Simulation summary

Sn2Ge13Si (Cm), neutral Ge vacancy (site 11 of 13), 32-atom cell
functional: r2SCAN
electronic DOS in a window of about ±0.4 eV centered on the Fermi energy: 0.154 states/eV per atom

V4Pd5 (I4/mmm), (001) surface, 3.7 Å film
functional: HSE06
electronic DOS in a window of about ±0.2 eV centered on the Fermi energy: 0.815 states/eV per atom

YScTa2O8 (No. 3)
functional: r2SCAN
median of the optical transition energies: 8.559 eV
mixing energy relative to YTaO4 and ScTaO4 in the P2/c structure: 20.82 meV/atom

scheelite HfGeO4, Hf-site Mn (MnHf), substitution level 1/4
functional: MS1
net μ_spin per cell: 3 μ_B
highest spin moment of any atom: 2.853 μ_B

Mn3SiC (I4/mcm)
functional: MACE-MPA-0 (machine-learned potential)
Voigt–Reuss–Hill shear modulus: 72.98 GPa
Young's modulus E in the Hill approximation: 192.6 GPa
C11: 344.4 GPa
C12: 105.9 GPa
C13: 99.80 GPa
C33: 305.7 GPa

FeCoPd2(100) surface (No. 139), slab thickness = 3.7 Å
functional: HSE06
remark: doubtful: the cells may be in different spin or electronic states, so their differences needn't come from the stated change
magnetization M: 1.58 Bohr magnetons per atom

WO3 (No. 129)
functional: r2SCAN
cell length a: 5.327 Å
lattice parameter c: 3.950 Å
measured: a = 5.25, c = 3.915 Å (α (tetragonal), phase stable 720 to 900 C)

AgPbAsS3(001) surface (No. 14), slab thickness = 7.3 Å
functional: PBEsol
ionization potential (IP): 5.11 eV

NbIr (No. 123)
functional: HSE12s
electronic DOS in a window of about ±0.4 eV centered on the Fermi energy: 0.655 states/eV per atom

MnFeBr4 (No. 166)
functional: r2SCAN
remark: doubtful: the run may have ended in a false, metastable or unconverged electronic or spin state
electronic DOS in a window of about ±0.4 eV centered on the Fermi energy: 0.375 states/eV per atom
spin polarization near the Fermi level: -99.99 %

MgScIrPt (P4mm)
functional: TM
electronic DOS in a window of about ±0.4 eV centered on the Fermi energy: 0.258 states/eV per atom

HfZrTaTe6 (No. 8)
functional: HISS
calculated electronic band gap: 0.00 eV

MgLa14Bi (No. 123), neutral La monovacancy (VLa) (site 4 of 5), 32-atom simulation cell
functional: r2SCAN
electronic DOS in a window of about ±0.4 eV centered on the Fermi energy: 1.429 states/eV per atom

BaSrPt(11-20) surface (No. 156), slab thickness = 4.4 Å
functional: HSE03
remark: doubtful: the gap is so narrow that the bands may be crossed or inverted
calculated smallest valence-to-conduction band gap at the same k-point: 0.279 eV

Cs4Al4AsTe7 (P1), middle pair
functional: HSE06
cell length a: 10.60 Å
b: 10.59 Å
lattice parameter c: 14.02 Å
shortest As···As pair distance d_min: 5.689 Å

La4AsTe7 (P-4m2), neutral H interstitial, 24-atom cell
functional: r2SCAN
electronic DOS in a window of about ±0.4 eV centered on the Fermi energy: 0.232 states/eV per atom

Mg2HfIn (No. 123), Hf-site Nb (NbHf), substitution level 1/8
functional: PBEsol
ΔE_sub: 0.55 eV

NbNi2Si2 (I4/mmm), Co substituting for Ni, 1 in 10
functional: HSE06
electronic DOS in a window of about ±0.4 eV centered on the Fermi energy: 0.278 states/eV per atom
spin polarization near the Fermi level: -7.79 %
net μ_spin per cell: 3.011 μ_B
highest spin moment of any atom: 1.509 μ_B

PtAu7 (No. 225), neutral Pt monovacancy (VPt), 32-atom cell, Au-rich growth conditions
functional: GAM
remark: doubtful: it includes the strain energy of another functional's geometry
ΔE_f: 1.00 eV

RuCd2C6N6 (P-31m)
functional: LDA
calculated maximum gap around the Fermi energy: 2.506 eV
calculated HOMO-LUMO gap: 2.506 eV

CaPtGe(001) surface (No. 14), slab thickness = 3.5 Å
functional: HSE06
remark: doubtful: it includes the strain energy of another functional's geometry
surface energy σ: 1.21 J/m^2

Y4SnSiS2 (I-4m2)
functional: LDA
electronic DOS in a window of about ±0.4 eV centered on the Fermi energy: 0.291 states/eV per atom

AgNi2AsO6 (No. 146), neutral As self-interstitial (As_i), 40-atom simulation cell
functional: r2SCAN
remark: doubtful: two programs disagree under PBEsol
net μ_spin per cell: 13 μ_B

Li3CeSb2 (No. 164)
functional: LDA+U
highest spin moment of any atom: 1.001 μ_B

Mg5Ag4Zn (P4/mmm), (110) surface, 9.4 Å film
functional: HSE06
calculated electronic band gap: 0.00 eV

AlInB8P6Sb4 (Pm)
functional: rev-vdW-DF2
median of the optical transition energies: 4.572 eV
mixing energy relative to InB4P3Sb2 and AlB4P3Sb2 in the R3m structure: -2.355 meV/atom

FrAg2CuSe2 (No. 12), neutral Ag-on-Cu antisite (AgCu), 24-atom supercell, referenced to the pure elements
functional: PBEsol
ΔE_f: 0.03 eV

Sc2GeN (No. 166)
functional: TM
electronic DOS in a window of about ±0.4 eV centered on the Fermi energy: 0.289 states/eV per atom

Mg4Pt5Cu (No. 123), neutral B at an interstitial site (B_i), 40-atom simulation cell
functional: r2SCAN+D3(BJ)-ATM
electronic DOS in a window of about ±0.4 eV centered on the Fermi energy: 0.218 states/eV per atom

ZrIn2Ga (No. 139), neutral Zr-on-In antisite (ZrIn), 36-atom simulation cell
functional: r2SCAN
electronic DOS in a window of about ±0.4 eV centered on the Fermi energy: 0.345 states/eV per atom

MgW2O6 (No. 31), O-site N (NO) (site 1 of 4), substitution level 1/24
functional: PBEsol
electronic DOS in a window of about ±0.4 eV centered on the Fermi energy: 0.310 states/eV per atom

HfZr2SnO8 (P-42m)
functional: HSE06
ΔH_f: -3.14 eV per atom